formula	space group	system	method	remark	result
Mg5S4Te	R3m	-	DFT (r2SCAN)	-	calculated density 2.542 g/cc; average distance from each atom to its closest neighbor 2.479 Å; a-axis lattice constant 4.114 Å; unit cell dimension c 50.44 Å; average nearest-neighbor distance at the 4-coordinate Mg site 2.525 Å
tetragonal Ga₂AlBAs₄	#111	-	B3PW91	-	computed electronic band gap 1.56 eV
rhombohedral Ti₂V₃Pd	#166	in the unit cell of Ti₂V₃Ni	DFT (PBEsol)	-	lowest q = 0 optical phonon frequency ν_opt (minus sign if imaginary) 154.6 cm⁻¹
tetragonal Ti₆Ga₂C	#123	uniaxial strain ∥ [001]: -1%	DFT (PBEsol)	-	lowest q = 0 optical phonon frequency ν_opt (minus sign if imaginary) 141.0 cm⁻¹
tetragonal Na₂InPS₄	#121	-	DFT-LDA	-	relative permittivity ε_r (electronic contribution, averaged over directions) 5.537; zero-frequency electronic refractive index (directional average) 2.353; Δn (n_e − n_o) 0.185
monoclinic CaInAlCl₂F₄	#5	-	DFT (r2SCAN)	-	hole eff. mass (directional harmonic avg.) 1.143 mₑ; highest zone-center phonon frequency of the computed cell 622.8 cm⁻¹; formation energy referenced to the P312 phases of CaInAlF₆ and CaInAlCl₆ -28.99 meV per atom
hexagonal Ti₂PtPdGa₂	#187	-	PET-MAD-S 1.6 (machine-learned potential)	without LO-TO splitting	highest-frequency Γ mode without LO–TO splitting 296 cm⁻¹
hexagonal CuZrSn	#186	-	PET-OMat-S (machine-learned potential)	without LO-TO splitting	highest-frequency Γ mode without LO–TO splitting 208 cm⁻¹